Calculated properties

Compound & System & Functional & Remark & Relaxation volume of the defect with charge -2, electron chemical potential at the VBM [Å³] & Relaxation volume in charge state -2 with the Fermi level at the conduction band minimum [Å³] \\
\hline
monoclinic HfO₂ & carbon–tungsten defect pair (C(O)–W(Hf)), lowest-energy structure taken separately for each charge & HSE06 hybrid DFT & not checked against measurements & 4.7 & 4.6 \\